Cu2GaO4Sc (P-3m1) | DFT (PBEsol) | calculated band gap Eg: 0.8 eV
InN5Sc4 (I4/m), -1.6% equibiaxial strain in (100) | DFT (PBE) | atomic volume: 12 Å^3/atom
WSe2, sheet, on the lattice of WS2 | PET-OMAD-S (machine-learned potential) (remark: without LO-TO splitting) | ω_max(Γ): 313 1/cm
Tl3AsSe3 (R3m), -1% biaxial strain in the (10-10) plane | DFT (PBE) (remark: doubtful) | one-third of the trace of the high-frequency dielectric tensor: 10.60 | isotropically averaged refractive index n(λ → ∞): 3.256 [experimental value: unstrained Tl3AsSe3 (R3m): refractive index 3.15 (single crystal, at 3390 nm, light polarisation listed as perpendicular, [100] acoustic wave)]
GeIrNi (P4/nmm) | SevenNet-l3i5 (machine-learned potential) | lowest q = 0 optical phonon frequency ν_opt (minus sign if imaginary): 51.14 1/cm
InScZnO4 (R3m) | DFT-LDA | B0: 169 GPa
AsCd2I (P3m1), +4.5% shear, axes [0001] and [1-100] | revPBE+D3 | energy relative to the unstrained structure: -0.097 meV/atom | shear stress τ: -0.049 GPa
Cr2N2NbTa (P4mm), same cell size and shape as NbWCr2N2 | r2SCAN meta-GGA (remark: doubtful: the average over energy may be far from the value at the Fermi level itself, and can even change the other way) | density of electronic states g(E) within roughly 0.2 eV on either side of the Fermi level: 0.349 states/eV per atom
Sn2C3Si3 (R3m) | PET-OMAD-S (machine-learned potential) | atomic volume: 15 Å^3/atom
Al2N4ScY (R-3m) | PET-OMAD-S+D3(BJ) (machine-learned potential) | atomic volume: 10 Å^3/atom
PtNi3SiGe3 (Pm) | DFT (PBEsol) | atomic volume: 14 Å^3/atom
Sb2I2F11 (C2) | rev-vdW-DF2 | atomic volume: 18 Å^3/atom